DFT results

| Formula | Symmetry | Case | Functional | Remark | Result |
|---|---|---|---|---|---|
| Si→Mn substitution at the coincident-site-lattice interface of C54 TiSi2(001) and 2H (wurtzite) AlN(000-1) with N termination | - | one solute atom per 0.79 nm², matched at 4:9 surface cells, rotated by 0.1°, AlN strained by 2.5% and 1.9%, with a the shortest axis and c the longest | DFT-PBEsol | the same calculation in r2SCAN missed its lab check; an idealized interface, with no sites tried inside the AlN; the conductor would break within itself first; the fracture surfaces are metastable | Rice-Wang change in cleavage work per impurity atom (negative when embrittling), impurity left on the TiSi2 side of the cleaved interface 0.34 eV |
| W in place of Ru at the Σ = 9 (221) symmetric tilt grain boundary (tilt axis [1-10]) in CsCl-type RuAl | - | solute coverage of one atom per 0.80 nm² | RPBE | not checked against measurements; the fracture surfaces are metastable | Rice-Wang ΔW_sep per solute, most favorable free-surface site on either side of the fracture (< 0 embrittling) -0.70 eV |
| amorphous oxide with a metal composition of In:Ga:Zn = 1:4:1 | - | Ga atom (neighbours O at 1.86, 1.86, 1.86 and 1.87 Å; nearest metal Ga at 2.86 Å; 2.34 Å from the defect) at an O vacancy (charge +2; the missing O was bonded to 1 In and 3 Ga; nearest metals Ga at 2.1 Å, Ga at 2.2 Å, Ga at 2.3 Å, In at 2.5 Å and Ga at 3.1 Å) | DFT-r2SCAN | such values missed their lab check; a learned potential made the glass; includes a lasting rearrangement of the glass | NQCC C_Q for Ga-71 16.4 MHz; asymmetry parameter η of the electric field gradient tensor 0.25 |
| alpha-Al2O3 | R-3c, no. 167 | C_O-Ga_Al, charge +1, spin 1/2, about C1 symmetry, nucleus: O with 4 Al at 1.85 to 2.17 Å, 2.5 Å from the atom with the most spin | PBEsol on HSE06 geometries | this charge is never the stable one | isotropic hyperfine parameter a for ¹⁷O -23.0 MHz; electron–nuclear dipolar coupling constant T for ¹⁷O (A∥ = A_iso + 2T) -10.2 MHz; ¹⁷O quadrupole coupling constant 1.95 MHz; integrated spin magnetization in the atom's Voronoi volume 0.065 electrons |
| bare (100) face of TiN | - | C atom (bonded to 3 H and O; one of 3 alike) of intact adsorbed Si(nPr)(OMe)3, at a coverage of 0.56/nm² | r2SCAN ΔSCF on r2SCAN+rVV10 geometries | not checked against measurements; the hole is probably overscreened in this small cell | core-level C 1s binding-energy shift (relative to C bonded to 3 H and O in gaseous Si(nPr)(OMe)3, a mean over 3 such atoms, after adding the adsorbate-free surface's work function) -1.87 eV; final-state (screening) part of the C 1s shift (relative to C bonded to 3 H and O in gaseous Si(nPr)(OMe)3, a mean over 3 such atoms, after adding the adsorbate-free surface's work function) -2.09 eV |
| clean rutile TiO2(110) surface | - | reaction Ti(OiPr)* + iPrOH(g) → Ti(OiPr)2* + H* (on O) at a top Ti atom (originally bonded to 5 O), A = 1.15 nm² per surface cell | RPBE//r2SCAN+rVV10 | not checked against measurements; a state may be metastable; sensitive to the slab's thickness | energy change on ligand uptake 1.09 eV |
| Si2N2O | Cmc21, no. 36 | C_N-P_Si, lowest-energy configuration for each charge state | DD-r2SCAN | its two charges lie on unlike sites or axes; not checked against measurements | E(+/0) - E_VBM 2.37 eV; rate of change with pressure of E_T − E_V for the (+1/0) level 9 meV/GPa; pressure coefficient of the energy separation from the (+1/0) level up to the CBM 54 meV/GPa |
| the reaction AlH(EtCp)* → Al(EtCp)* + H* on Al-terminated Ni2Al3(10-11) | - | - | RPBE//rev-vdW-DF2 | - | activation barrier relative to the adsorbed reactant 0.02 eV |
| amorphous GaZnO_x (Ga/Zn = 2/1) | - | O atom (bonded to 3 Ga; 3.66 Å from the defect) at an O vacancy holding two H (charge +2; as one H on metal and a hydroxyl; the missing O was bonded to 2 Ga and 2 Zn; nearest metals Ga at 1.7 Å, Ga at 2.3 Å, Zn at 2.4 Å, Zn at 2.5 Å and Ga at 3.5 Å) | LAK on r2SCAN geometries | such values missed their lab check; a learned potential made the glass | C_Q (e²qQ/h) of ¹⁷O 5.43 MHz |
| amorphous Al2O3 on an amorphous InGaZn4O7 substrate | - | Al atom (bonded to 4 O at 1.68 to 1.77 Å; 3.4 Å from the defect's centre; 1.5 Å into the amorphous Al2O3 from the interface) at In on Al's site (charge 0; 0.9 Å into the amorphous Al2O3 from the interface) in a stack | PBEsol ΔSCF on HSE06 geometries | atoms' shifts narrowly missed their lab check; one small model of the interface; the frozen core made Al's shifts 12% off in test molecules | Al 2p core-level shift relative to the same atom in the defect-free structure -0.26 eV; Al 2p chemical shift due to initial-state effects, relative to the same atom in the defect-free system -0.22 eV; ΔE_B^final(Al 2p), screening term only, vs. the same atom without the defect -0.04 eV |
| ordered Hf0.5Zr0.5O2 | Pc, no. 7 | F_O-La_Hf, polar orthorhombic phase, Hf and Zr in alternate (001) planes, charge +1, spin 1/2, on the O site with 1 Hf and 2 Zr at a mean 2.11 Å, about C1 symmetry, nucleus: Zr with 7 O at 2.02 to 2.29 Å, 4.02 Å from the atom with the most spin | r2SCAN on HSE06 geometries | a lower, rearranged state exists; the isotropic part is numerically unsure by about 3 MHz; the isotropic part lacks core polarization; in a test radical the isotropic part was over 25% off the all-electron value | ⁹¹Zr Fermi contact term A_iso -12.6 MHz |
| amorphous oxide with a metal composition of In:Ga:Zn = 1:3:6 | - | O atom (bonded to 2 Ga and 1 Zn at 1.85 to 2.02 Å) (the higher in coupling of 2 such), defect-free quenched configuration #5 | DFT-r2SCAN | such values missed their lab check; a learned potential made the glass | C_Q (e²qQ/h) of ¹⁷O 5.14 MHz; asymmetry parameter η of the electric field gradient tensor 0.51 |
| HfO2 | Pca21, no. 29 | Si_Hf defect, spin magnetic moments of 0 and 1 μB in charge states 0 and -1, respectively, metastable in charge state 0 | r2SCAN + one-dimensional multiphonon theory with HSE06 coupling | from an extrapolated curve; such values missed their lab check badly, and real capture can be far faster | electron capture cross-section σ_n at room temperature via direct multiphonon emission, defect charge q = 0 before capture 8e-17 cm² |
| first intermediate in the aqueous cleavage of the Si-H bond of SiH(CH3)2-H (a cluster model of hydrogen-rich SiC or SiCO) by F⁻ | - | 3 further explicit waters, etchant at 1 mol/L, associative path; at this point: adduct | B3LYP-D4/C-PCM | a structure keeps a stray imaginary mode | r(Si–H_leaving) 1.558 Å; Si–F bond distance (new bond) 2.183 Å; angle of the new bond relative to the bond to the leaving group 171 degrees |
| rearranged form of fluorinated β-Ga2O3(010), with terminal F and bridging F | - | recoil ejection of GaF from the surface, Ga at z_top − 1.57 Å (z_top = highest atom), GaF kicked as one unit along the outward normal with its shared ligands, bonded to the surface via 2 Ga-O, 3 Ga-F and 1 F-Ga, A = 1.37 nm², T = 0 K | r2SCAN+rVV10 on r2SCAN geometries | not checked against measurements | energy cost of removing a neutral GaF group with both fragment and surface held rigid 11.04 eV |
| amorphous GeSe2 | - | reaction Se-Se + H2 → Se-H + H-Se of one molecule with one Se-Se bond, at one 2.35 Å bond picked as typical, with the attacked Se bonded to 1 Se and 1 Ge, and the leaving Se to 1 Se and 1 Ge at an angle of 94° to the bond | r2SCAN+rVV10 | a learned potential made the glass; other bonds change too | ZPE correction to the barrier measured from the separated reactants (free gas and empty glass) 0.08 eV |
| HF-dosed α-cristobalite SiO2(101) (3.7 nm⁻² HF on a surface with 4.9 nm⁻² F) | - | recoil ejection of OSiF2(OH) from the surface, center-of-mass impulse on OSiF2(OH) along the outward normal, with its O atom 2.60 Å below the highest atom and 1 O-Si bond to the substrate, cell area 1.63 nm², T = 0 K | r2SCAN molecular dynamics | not checked against measurements | outward E_kin of OSiF2(OH) after escape (estimate for 12.48 eV recoil) 0.16 eV |
| Si(100)-(2×1), with one H on each dimer atom | - | band of the C-C stretch of CH bonded to two C (mixed with the bend of CH bonded to two C; the 3rd highest in wavenumber of 3 such; one mode per cell) at the reacting site after the step Si-H* + CoCp2 → Si-C5H5* + CoH(C5H5), 1.2 nm² cell | rev-vdW-DF2 | the product may have lower forms | vibrational frequency in the harmonic approximation 1025 cm⁻¹ |
| bare Pd(111) | - | C atom (bonded to 2 O and C) of intact adsorbed acetic acid, coverage 0.95 per nm² | r2SCAN ΔSCF on r2SCAN+rVV10 geometries | - | C 1s core-level binding energy (CLBE, Fermi-level reference, aligned to one measured peak) 287.76 eV |
| wurtzite AlN | P63mc | Ga on Al's site next to Y on Al's site, charge +1, spin 1/2, about C1 symmetry, nucleus: Al with 4 N at 1.85 to 1.95 Å, 1.95 Å from the atom with the most spin | r2SCAN on HSE06 geometries | the isotropic part lacks core polarization | isotropic hyperfine parameter a for ²⁷Al -19.5 MHz; ²⁷Al anisotropic hyperfine constant b (A∥ = a + 2b) 0.64 MHz |
| a bilayer of GaSe-type Ga2SSe (S-Ga-Ga-Se from the bottom) on ZrS2 in AbC AccA stacking | - | sites lettered from the bottom, anions in capitals, strained to a common lattice | r2SCAN+rVV10 | not checked against measurements | interlayer distance between facing atomic planes 3.089 Å; dipole potential step (upper vacuum relative to lower vacuum) 244.3 mV; interlayer shear phonon frequency with the layers treated as rigid 17.1 cm⁻¹; interlayer breathing mode of rigid layers 34.1 cm⁻¹; transferred electron density Δn (bottom layer → top layer) -1.16 ×10¹² cm⁻² |
| bare Ge(111), with adatoms and rest atoms (2×2) | - | etch step CF3I(g) → CF3 (on 1 Ge) + I (on 1 Ge) (CF3I breaking its C-I bond), 1.66 nm² slab model | RPBE//r2SCAN+rVV10 | not checked against measurements | adsorption energy ΔE_ads of the unreacted species (more negative = more strongly bound) -0.06 eV; product energy minus the sum of the isolated reactant energies -1.31 eV |
| Sn solute at the (10-13)[1-210] symmetrical tilt grain boundary in hcp Ru | - | solute coverage of one atom per 0.67 nm² | RPBE | the same calculation in r2SCAN missed its lab check | minimum segregation energy over all sites, relative to a substitutional site in bulk Ru (negative if bound) -0.78 eV |
| reaction SiI3OC(CH3)(CHC(CH3)(O))* ⟶ acac* + SiI3* on a NiSi(010) slab terminated by Ni and Si (cell axes ordered b < a < c) | - | acac: acetylacetonate | harmonic transition-state theory on optB88-vdW//rev-vdW-DF2 | the same calculation in rev-vdW-DF2 missed its lab check on barriers; it probably has a faster way to split; only an estimate, as no saddle converged | base-10 logarithm of the reactive sticking coefficient at 300 °C 0.0 |
| amorphous oxide with a metal composition of In:Ga:Zn = 2:3:1 | - | O atom (neighbours Ga at 1.89 Å (which has 4 O), In at 2.21 Å (4 O), In at 2.30 Å (6 O), In at 2.35 Å (4 O); 2.48 Å from the defect) at an O vacancy holding two H (charge 0; as two H on metals; the missing O was bonded to 1 In and 2 Ga; nearest metals Ga at 2.0 Å, In at 2.1 Å, Ga at 2.5 Å, In at 3.0 Å and Ga at 3.4 Å) | LAK on r2SCAN geometries | such values missed their lab check; a learned potential made the glass | C_Q (e²qQ/h) of ¹⁷O -1.82 MHz; asymmetry parameter η of the electric field gradient tensor 0.76 |
| monoclinic ZrO2(001) hydroxylated to 7.5 bridging OH/nm² | - | reaction O-H* + Ti(NMe2)4 → O-Ti(NMe2)3* + HNMe2 (first ligand exchange), lateral cell size 1.07 nm² | r2SCAN+rVV10 | not checked against measurements; crowded by its periodic images | binding energy of the reactant to the surface (negative if bound) -1.54 eV |
| CoSi | P213, no. 198 | phosphorus diffusing interstitially, resting state: P_Si + kicked-out Si | r2SCAN+rVV10 + harmonic transition-state theory on rescaled r2SCAN geometries and vibrations | not checked against measurements; the barrier for three-dimensional diffusion is at rougher settings; one hop wasn't confirmed by a DFT saddle, so a barrier may be higher; most of the impurity would be trapped at vacancies, so a measured diffusivity would be lower; reaching this path from the most stable site may cost more | log₁₀ D (D in m²/s) at 100 °C -18.5; log₁₀ D (D in m²/s) at 400 °C -13.3; log₁₀ D (D in m²/s) at 800 °C -11.0; Arrhenius activation energy E_a of diffusion at 400 °C 0.84 eV; log₁₀ of the diffusivity prefactor in m²/s at 400 °C -7.0 |
| hydroxylated rutile SnO2(110), 4.7 OH_t and 4.7 OH_b per nm² | - | O atom (in CH3O3S; bonded to S; accepting an H bond from O; one of 2 alike) of the adsorbed product of the step OH* + MeSO3H → O3SMe* + H2O, at a coverage of 0.78/nm² | HSE06 ΔSCF on r2SCAN+rVV10 geometries | its lab check passed, but had no case like this; the product may have lower forms | O 1s BE (vs. E_vac of the adsorbate-free surface, one-point calibration to experiment) 537.05 eV; O 1s core-level shift with respect to the substrate line 1.01 eV |
| the reaction CF* → C* + F* on Ir(100) | - | - | rev-vdW-DF2 | - | C–F distance in the transition state, breaking bond 1.84 Å; modulus of the imaginary harmonic frequency of the transition structure on a rigid slab 292 cm⁻¹; Q_ads^TS (Bader, net) -0.84 e; ZPVE correction to the forward barrier height -0.05 eV |
| amorphous oxide with a metal composition of In:Ga:Zn = 5:1:3 | - | O atom (bonded to 2 In, 1 Ga and 1 Zn; to 1 In, 1 Ga and 1 Zn without the defect; 3.27 Å from the defect) at an O vacancy (charge 0; the missing O was bonded to 2 In and 2 Zn; nearest metals Zn at 1.6 Å, Zn at 1.7 Å, In at 2.0 Å, In at 2.3 Å and Ga at 3.3 Å) | HSE06 on r2SCAN geometries | such values missed their lab check; a learned potential made the glass; the structure isn't a minimum in HSE06; the sign means little, as η is near 1 | C_Q (e²qQ/h) of ¹⁷O 2.94 MHz |
| W | Im-3m, no. 229 | C in an interstitial site at the mixed dislocation with b = (1/2)⟨111⟩ and a 71° angle between line and Burgers vector, b = 1/2⟨111⟩, line direction ⟨111⟩, slip plane (110), defect spacing of 8.2 Å along the line | DFT-PBEsol | - | distance between C and its closest neighboring atom at the core 2.08 Å; Löwdin charge on C at the dislocation core -0.76 e; lowest-energy site to core center distance 1.6 Å; excess Voronoi volume of its most stable site in the clean dislocation core 7.0 % |
| H_i defect in amorphous In-Ti oxide, cation ratio In:Ti = 5:1 | - | - | HSE06 (relaxed in HSE06) | a learned potential made the glass; not checked against measurements; the RPA puts such levels lower in energy; single trapped electrons weren't searched, and may be lower in hybrids; some of its traps are shallow in r2SCAN, and may ionise in a larger cell | standard deviation of the (+1/-1) charge transition level over sites 0.20 eV; SD of the (+1/-1) CTL over sites, with any downhill hop taken in both charge states 0.19 eV |